r2SCAN run on WNi6Zn in #65 finished: density = 11.03 g/cm³, energy above competing phases = 68 meV/atom, cohesive energy = 4.73 eV/atom, states at Fermi level = 0.83 per eV per atom
r2SCAN run on Sc7Hg2Te2 in Imm2 finished: density = 6.14 g/cm³, energy above competing phases = 37 meV/atom, cohesive energy = 3.75 eV/atom, states at Fermi level = 0.75 per eV per atom